According to PBEsol, Ba7Al4Ge9 (space group Fmm2) (r2SCAN structure, axes c < a < b) has a vF (Fermi-surface average) of 3.07 ×10⁵ m/s.
According to PBEsol, KSn2 (space group P63/mmc) (r2SCAN structure) has a vF (Fermi-surface average) of 8.29 ×10⁵ m/s.